First-principles data

| crystal | case | method | remark | shift on doping of the fourth-lowest level into which the valence band edge splits (minority spin) [eV] | spectral weight of the fourth-lowest level into which the valence band edge splits (minority spin) [%] |
|---|---|---|---|---|---|
| 4H-SiC:O (P63mc, [O] = 1.3×10²¹ cm⁻³, 2.78% of Si sites) | periodic array of neutral dopants, site beside 4 C (hexagonal), at the undoped r2SCAN lattice, site symmetry m, no spin-orbit coupling | LAK on r2SCAN geometries | not checked against measurements; another form is close in energy, and other methods may prefer it | 0.200 | 34 |
| 2H-MoTe2 (P63/mmc) with Hf on 4.17% of the Mo sites (5.4×10²⁰ cm⁻³) | bulk layered crystal, periodic array of neutral dopants, at the undoped r2SCAN+rVV10 lattice, site symmetry mm2, no spin-orbit coupling | LAK on r2SCAN+rVV10 geometries | not checked against measurements; another form is close in energy, and other methods may prefer it | 0.324 | 37 |